Computed values

LAK on r2SCAN geometries run on C-doped SiGe (F-43m, 7.3×10²⁰ cm⁻³, 3.12% of Si sites substituted), ordered alloy, periodic dopants in charge state q = 0, undoped lattice parameters from r2SCAN, w/o SOC (remark: not checked against measurements) finished: rms electron–impurity matrix element times supercell volume at momentum transfer 0.57 Å⁻¹, 0.04 eV from the band edge = 6 eV Å³
HSE06 on r2SCAN geometries run on In2O3 in the Ia-3 structure with 3.12% substitution of In by Tl (9.5×10²⁰ cm⁻³), ordered neutral dopants, site CN = 6 (O neighbors), undoped-host lattice (r2SCAN), site sym. 2, w/o SOC (remark: not checked against measurements; another form is close in energy, and other methods may prefer it) finished: rms electron–impurity matrix element times supercell volume at momentum transfer 0.62 Å⁻¹, 1.21 eV from the band edge = 84 eV Å³
TASK on r2SCAN geometries run on P42/mnm SnO2 with [W_Sn] = 1.1×10²¹ cm⁻³ (4.17% of Sn sites), periodic charge-neutral doping, pristine r2SCAN lattice constants, SOC not included (remark: not checked against measurements; dopant states pin the Fermi level, so the carrier count is an estimate) finished: rms electron–impurity matrix element times supercell volume at momentum transfer 0.65 Å⁻¹, 1.50 eV from the band edge = 61 eV Å³
r2SCAN run on InGaZnO4 (space group R3m) with 6.25% Ti substitution on the Ga sublattice (7.7×10²⁰ cm⁻³), Ga/Zn layer-ordered crystal, periodic neutral dopants, pristine r2SCAN cell, no SOC (remark: not checked against measurements) finished: rms electron–impurity matrix element times supercell volume at momentum transfer 0.60 Å⁻¹, 1.09 eV from the band edge = 69 eV Å³
TASK on r2SCAN geometries run on heavily phosphorus-doped Si3Ge (P-4m2, doping concentration 7.5 × 10²⁰ cm⁻³, 2.08% of the Si sublattice), ordered alloy, periodic array of neutral dopants, site beside 4 Si, at the undoped r2SCAN lattice, site symmetry -42m, no spin-orbit coupling (remark: not checked against measurements; another form is close in energy, and other methods may prefer it) finished: rms electron–impurity matrix element times supercell volume at momentum transfer 0.57 Å⁻¹, 0.21 eV from the band edge = 25 eV Å³
r2SCAN run on SnO2 (tetragonal, P42/mnm) with 1.04% F occupancy of the O site (5.7×10²⁰ cm⁻³), periodic charge-neutral doping, pristine r2SCAN lattice constants, SOC not included (remark: not checked against measurements) finished: rms electron–impurity matrix element times supercell volume at momentum transfer 0.57 Å⁻¹, 1.07 eV from the band edge = 71 eV Å³
r2SCAN on r2SCAN+rVV10 geometries run on 2H-MoTe2 (P63/mmc) with a substitutional Re_Mo density of 5.4×10²⁰ cm⁻³ (4.17% of the Mo sublattice), bulk layered crystal, periodic array of neutral dopants, at the undoped r2SCAN+rVV10 lattice, site symmetry mm2, no spin-orbit coupling (remark: not checked against measurements; another form is close in energy, and other methods may prefer it) finished: rms electron–impurity matrix element times supercell volume at momentum transfer 0.59 Å⁻¹, 0.02 eV from the band edge = 45 eV Å³
TASK on r2SCAN geometries run on cubic SiC (3C, F-43m) with 6.25% of the carbon atoms replaced by antimony (3.0×10²¹ cm⁻³), periodic charge-neutral doping, pristine r2SCAN lattice constants, SOC not included (remark: not checked against measurements) finished: rms electron–impurity matrix element times supercell volume at momentum transfer 1.44 Å⁻¹, 0.00 eV from the band edge = 150 eV Å³
LAK on r2SCAN geometries run on 3C-SiC (F-43m) at a substitutional As doping level of 4.5×10²⁰/cm³ (0.926% of C sites), periodic charge-neutral doping, pristine r2SCAN lattice constants, SOC not included (remark: not checked against measurements) finished: rms electron–impurity matrix element times supercell volume at momentum transfer 1.44 Å⁻¹, 0.00 eV from the band edge = 120 eV Å³
TASK on r2SCAN geometries run on β-Ga2O3 (C2/m) with Hf on 2.5% of the Ga sites (9.5×10²⁰ cm⁻³), periodic array of neutral dopants, site beside 6 O, at the undoped r2SCAN lattice, no spin-orbit coupling (remark: not checked against measurements) finished: rms electron–impurity matrix element times supercell volume at momentum transfer 0.67 Å⁻¹, 1.19 eV from the band edge = 19 eV Å³
TASK on r2SCAN geometries run on 4H-SiC (P63mc) doped with 3.8×10²⁰ cm⁻³ P (0.781% of the C sublattice), periodic neutral impurity centers of 3m symmetry, pseudo-cubic site with a first shell of 4 Si, pristine r2SCAN lattice vectors, non-SOC calculation (remark: not checked against measurements; another form is close in energy, and other methods may prefer it) finished: rms electron–impurity matrix element times supercell volume at momentum transfer 1.18 Å⁻¹, 0.00 eV from the band edge = 67 eV Å³
HSE06 on r2SCAN geometries run on heavily tin-doped silicon (Fd-3m, 3.12% of sites substituted, 1.5×10²¹ cm⁻³), periodic charge-neutral doping, pristine r2SCAN lattice constants, SOC not included (remark: not checked against measurements) finished: rms electron–impurity matrix element times supercell volume at momentum transfer 1.15 Å⁻¹, 0.13 eV from the band edge = 15 eV Å³
r2SCAN run on ZnO (P63mc) with Hf on 6.25% of the Zn sites (2.6×10²¹ cm⁻³), periodic array of neutral dopants, at the undoped r2SCAN lattice, no spin-orbit coupling (remark: not checked against measurements) finished: rms electron–impurity matrix element times supercell volume at momentum transfer 0.60 Å⁻¹, 1.05 eV from the band edge = 21 eV Å³
r2SCAN run on P42/mnm SnO2 with [Ce_Sn] = 1.7×10²¹ cm⁻³ (6.25% of Sn sites), periodic charge-neutral doping, pristine r2SCAN lattice constants, SOC not included (remark: not checked against measurements) finished: rms electron–impurity matrix element times supercell volume at momentum transfer 0.82 Å⁻¹, 1.90 eV from the band edge = 17 eV Å³
TASK on r2SCAN geometries run on Te-doped Si (Fd-3m, 7.7×10²⁰ cm⁻³, 1.56 at.% substitutional Te), periodic charge-neutral doping, pristine r2SCAN lattice constants, SOC not included (remark: not checked against measurements) finished: rms electron–impurity matrix element times supercell volume at momentum transfer 0.58 Å⁻¹, 0.04 eV from the band edge = 37 eV Å³
HSE06 on r2SCAN geometries run on InGaZnO4:Hf (R3m, 25% substitution on the Zn site, [Hf] = 3.1×10²¹ cm⁻³), Ga/Zn layer-ordered crystal, periodic neutral dopants, pristine r2SCAN cell, no SOC (remark: not checked against measurements) finished: rms electron–impurity matrix element times supercell volume at momentum transfer 1.12 Å⁻¹, 2.69 eV from the band edge = 31 eV Å³
TASK on r2SCAN geometries run on Be-doped ZnO (P63mc, 6.25% of Zn sites substituted, 2.6×10²¹ cm⁻³), periodic charge-neutral doping, pristine r2SCAN lattice constants, SOC not included (remark: not checked against measurements) finished: rms electron–impurity matrix element times supercell volume at momentum transfer 0.60 Å⁻¹, 1.05 eV from the band edge = 39 eV Å³
HSE06 on r2SCAN geometries run on P-doped SiGe (F-43m, 7.3×10²⁰ cm⁻³, 3.12% of Ge sites substituted), ordered alloy, periodic dopants in charge state q = 0, undoped lattice parameters from r2SCAN, w/o SOC (remark: not checked against measurements) finished: rms electron–impurity matrix element times supercell volume at momentum transfer 0.57 Å⁻¹, 0.04 eV from the band edge = 9 eV Å³
TASK on r2SCAN geometries run on ZnO:F (P6₃mc) with [F] = 8.8×10²⁰ cm⁻³ (2.08% of O sites), periodic charge-neutral doping, pristine r2SCAN lattice constants, SOC not included (remark: not checked against measurements) finished: rms electron–impurity matrix element times supercell volume at momentum transfer 0.60 Å⁻¹, 1.05 eV from the band edge = 34 eV Å³
LAK on r2SCAN geometries run on 4H-SiC (P63mc) doped with 7.6×10²⁰ cm⁻³ P (1.56% of the Si sublattice), periodic neutral impurity centers of 3m symmetry, pseudo-cubic site with a first shell of 4 C, pristine r2SCAN lattice vectors, non-SOC calculation (remark: not checked against measurements; another form is close in energy, and other methods may prefer it) finished: rms electron–impurity matrix element times supercell volume at momentum transfer 1.18 Å⁻¹, 0.00 eV from the band edge = 20 eV Å³
r2SCAN run on crystalline Si3Ge (P-4m2) with 2.5×10²⁰ cm⁻³ of As impurities at 0.694% Si-site occupancy, ordered alloy, periodic array of neutral dopants, site beside 2 Si and 2 Ge, at the undoped r2SCAN lattice, site symmetry mm2, no spin-orbit coupling (remark: not checked against measurements; another form is close in energy, and other methods may prefer it) finished: rms electron–impurity matrix element times supercell volume at momentum transfer 0.38 Å⁻¹, 0.18 eV from the band edge = 45 eV Å³
LAK on r2SCAN geometries run on InAs (F-43m) with Se on 1.56% of the As sites (2.8×10²⁰ cm⁻³), periodic array of neutral dopants, at the undoped r2SCAN+rVV10 lattice, no spin-orbit coupling (remark: not checked against measurements) finished: rms electron–impurity matrix element times supercell volume at momentum transfer 0.45 Å⁻¹, 1.25 eV from the band edge = 82 eV Å³
LAK on r2SCAN geometries run on La-doped ZnO (P63mc, 2.78% of Zn sites substituted, 1.2×10²¹ cm⁻³), periodic charge-neutral doping, pristine r2SCAN lattice constants, SOC not included (remark: not checked against measurements) finished: rms electron–impurity matrix element times supercell volume at momentum transfer 0.60 Å⁻¹, 1.05 eV from the band edge = 49 eV Å³
LAK on r2SCAN geometries run on ZnO:Zr (P6₃mc) with [Zr] = 5.9×10²⁰ cm⁻³ (1.39% of Zn sites), periodic charge-neutral doping, pristine r2SCAN lattice constants, SOC not included (remark: not checked against measurements) finished: rms electron–impurity matrix element times supercell volume at momentum transfer 0.40 Å⁻¹, 0.54 eV from the band edge = 74 eV Å³